Computed values

Calculations on La on Hf's site in Hf (P63/mmc) with r²SCAN yield a magnetic moment of La of 0 μB, a relaxation volume of 9.7 Å³ and a shortest La-Hf distance of 3.21 Å.